crystal	symmetry	case	theory	remark	result	experiment
PtHg2GaPb2	R-3m	(11-20) surface, 4.7 Å film	PBEsol	-	vacuum work function 3.86 eV	-
Cr5VSi2	P-4m2	-	SevenNet-0 (machine-learned potential)	-	Hill-averaged shear modulus GH 55.58 GPa; VRH Young's modulus 153.6 GPa; highest Γ-point phonon frequency of the simulation cell 306.3 cm^-1; alloy formation enthalpy from the Pm-3n parent compounds V3Si and Cr3Si -26.36 meV per atom; polycrystalline Poisson's ratio ν (Hill average) 0.382; longitudinal sound speed in the polycrystalline material 6.697 km s⁻¹	-
YB4	P4/mbm	(100) surface plane, 10.5 Å film	LDA	-	DOS within ~0.2 eV of EF 0.232 states/eV per atom	-
BiPb	-	thin (001)-oriented layer, about 13 Å thick, with Ge for the outermost Pb	PBEsol	doubtful	DOS within ~0.2 eV of EF 0.642 states/eV per atom	-
VSe	P63/mmc	(11-20) surface, 5.5 Å film	r2SCAN+rVV10	not the ground state	DOS within ~0.4 eV of EF 0.480 states/eV per atom; spin polarization ratio near the Fermi energy 13.52 %; maximum site-projected spin moment 2.028 Bohr magnetons	-
Ta3ZrC4	P21/m	(010) surface plane, 8.0 Å film	PBE	-	mean distance to the closest neighbouring atom 2.156 Å; distance between the top and bottom atomic planes of the slab 6.440 Å; separation of the closest pair of atoms 2.074 Å	-
TaMoSe2Te2	P3m1	-	r2SCAN+D3(BJ)	-	lattice constant a 3.493 Å; cell length c 13.52 Å	-
hcp Hf	P63/mmc	(11-20) surface, 4.8 Å film	PBE	-	vacuum work function 3.37 eV	Hf (P63/mmc): work function 3.53 eV (thermionic)
stannite-type SnMnCu2S4	-	cadmium-for-copper substitution, 1 in 8	SevenNet-l3i5 (machine-learned potential)	-	energy of substitution -0.29 eV	-
Ga4P3N	Amm2	-	LDA	-	calculated ε(lowest unoccupied) − ε(highest occupied) 0.000 eV	-
MoWS2Te2	P3m1	scandium-for-tungsten substitution, 1 in 4	PBEsol	doubtful: it includes the strain energy of another functional's geometry	energy of substitution -0.89 eV	-
PdSi	P4/nmm	(001) surface plane, 10.1 Å film	r2SCAN	doubtful: it includes the strain energy of another functional's geometry	surface formation energy 1.06 J m⁻²	-
SnTiBa2O6	P4mm	bismuth-for-tin substitution, 1 in 4	PBEsol	-	lattice constant a 5.755 Å; cell length c 4.182 Å; mean dopant–neighbour distance over the 6 closest atoms 2.178 Å; atomic volume change ΔΩ/Ω0 2.468 %	-
InGaN2	I-42d	(110) surface, 6.8 Å film	PBE	-	surface formation energy 1.42 J m⁻²	-
AlYO3	R-3c	(11-20) surface plane, 7.9 Å film	r2SCAN	doubtful: it includes the strain energy of another functional's geometry	surface formation energy 1.51 J m⁻²	-
GaAgKCsF6	F-43m	-	PBE	-	static εr 18.2	-
InPb	-	(010) film, about 10 Å thick ({110} on the underlying cubic axes), with Sn for the outermost In	PBEsol	-	mean distance to the closest neighbouring atom 3.151 Å; vertical height h between the lowest and highest atoms 8.237 Å; minimum distance d_min from a substitution site to any atom in the rest of the slab 3.074 Å	-
Cd2MgO3	P3m1	(11-20) surface plane, 6.9 Å film	RPBE	-	valence band maximum below the vacuum level 5.52 eV	-
fluorite-type PtAl2	Fm-3m	neutral Al vacancy, 48-atom cell, Pt-rich	PBEsol	doubtful: it includes the strain energy of another functional's geometry	ΔEf 1.37 eV	-
PbCaTe2	-	thin (11-20)-oriented layer, about 9 Å thick ({110} on the underlying cubic axes), with Se for the outermost Te	PBEsol	-	calculated E_gap 1.46 eV	-
VMn	Pm-3m	(110) surface, 8.0 Å film	LDA	doubtful	surface formation energy 3.62 J m⁻²	-
ordered Si0.5Sn0.5	P-6m2	-	PBEsol	doubtful: the gap is so narrow that the bands may be crossed or inverted	calculated Eg^dir 0.105 eV	-
ScGeBiTe4	R3m	-	r2SCAN	doubtful	electron effective mass 0.84 m0	-
SnCdF6	R-3	neutral tin-on-cadmium antisite defect, 32-atom cell, from the pure elements	PBE	-	ΔEf -0.18 eV	-